Simulation summary

Task: estimate the r²SCAN result for a neutral Gd vacancy in Gd1 Mg3 (Fm-3m, cubic) (supercell of 32 atoms, under magnesium-rich conditions) (remark: not the ground state).
Answer: formation energy 0.28 eV

Q: What does r²SCAN give for SrRh2Ga2 (I4/mmm)?
A: The density of states within about 0.4 eV of the Fermi level is 0.313 states/eV per atom.